DFT results

Crystal & System & Theory & Bond length from Mn to the ligand's alcohol O [Å] & Shortest manganese–carboxyl oxygen bond length [Å] & Mn–O(ligand carboxyl) bond length (max.) [Å] & Shortest Mn–OH2 bond length [Å] & Length of the longest manganese–water bond [Å] \\
\hline
[Mn(C$_{4}$H$_{3}$O$_{6}$)(H$_{2}$O)$_{3}$]⁻ in aqueous solution & octahedral, sextet, ligand bound by 1 alcohol O and 2 carboxyl O, protonated at alcohol O; ligand, in any protonation state: L-tartrate & B3LYP-D4/C-PCM with no outer waters & 2.057 & 2.209 & 2.214 & 2.261 & 2.273 \\